DFT results

ordered PbGe₀.₂₅Sn₀.₇₅ (#35) by mBEEF → electronic DOS in a window of about ±0.2 eV centered on the Fermi energy 0.186 states/eV per atom
alpha-titanium (#194) by HISS → electronic DOS in a window of about ±0.2 eV centered on the Fermi energy 0.507 states/eV per atom, average Fermi velocity 4.549 10⁵ m/s
ScZrNi4Ga2 (P-6m2) by HSE06 → electronic DOS in a window of about ±0.2 eV centered on the Fermi energy 0.550 states/eV per atom
Zr2SnN (R3m), on the lattice of Ti2SnN by OFR2 → electronic DOS in a window of about ±0.2 eV centered on the Fermi energy 0.287 states/eV per atom, average Fermi velocity 7.125 10⁵ m/s
Nb₃Ru (#225) by SCAN+rVV10 → electronic DOS in a window of about ±0.2 eV centered on the Fermi energy 0.538 states/eV per atom, average Fermi velocity 5.425 10⁵ m/s, energy relative to the P4/mmm phase 11.94 meV per atom
Ta₂RhNiCu₂Al₂ (#115) by r²SCAN+rVV10 → electronic DOS in a window of about ±0.2 eV centered on the Fermi energy 0.315 states/eV per atom
Mg₂GaSi (#38), [100] axis strained by -2.25%, remaining dimensions unchanged by r2SCAN → electronic DOS in a window of about ±0.2 eV centered on the Fermi energy 0.163 states/eV per atom, average Fermi velocity 10.06 10⁵ m/s, strain energy 4.427 meV per atom, stress along the uniaxial loading direction (positive for tension) -3.422 GPa
HfTaAg (P4/nmm) by HSE03 → electronic DOS in a window of about ±0.2 eV centered on the Fermi energy 0.687 states/eV per atom
LaAgAs (#194) by optB88-vdW → electronic DOS in a window of about ±0.2 eV centered on the Fermi energy 0.817 states/eV per atom
TiWGe (#107) by MS0 → electronic DOS in a window of about ±0.2 eV centered on the Fermi energy 0.426 states/eV per atom, average Fermi velocity 3.432 10⁵ m/s
MgTiPt₂ (#123) by HSE06 → electronic DOS in a window of about ±0.2 eV centered on the Fermi energy 0.309 states/eV per atom, degree of spin polarisation around EF 11.06 %, highest spin moment of any atom 0.645 Bohr magnetons
Nb₂VZn (#123) by rVV10 → electronic DOS in a window of about ±0.2 eV centered on the Fermi energy 0.909 states/eV per atom, average Fermi velocity 3.167 10⁵ m/s